Computed values

[a calculation of the electrons' pair interaction (RPA screening on LDA's bands)] cubic Zn4Ni4Sr3 (I-43m): screened Coulomb interaction parameter μ = 0.49
[r2SCAN+rVV10] monoclinic P4O7Se(111) surface (P2_1/c): specific surface energy = 0.13 J/m²
[r2SCAN+rVV10] GeTe2 (I-42d): mean atomic volume = 33.8 Å³/atom
[r²SCAN] tetragonal K5Te3(121) surface (I4/m): specific surface energy = 0.23 J/m²
[r²SCAN] orthorhombic Sn3Co2Fe(100) surface (Pmma): specific surface energy = 1.14 J/m²
[r²SCAN] AlTi4N3 (P63/mmc), (10-10) surface: work function Φ = 3.48 eV
[r²SCAN] orthorhombic Ga5Co2Nd(121) surface (Immm), ISPIN = 1: work function Φ = 4.17 eV
[HSE06+D3] V2O5 (Pmmn) (remark: relaxed again to a c axis 10% shorter than its try's): bulk modulus = 71.6 GPa, shear modulus (HSE06) = 38 GPa, modulus of elasticity (HSE06) = 96 GPa; vs observed: bulk modulus = 50 GPa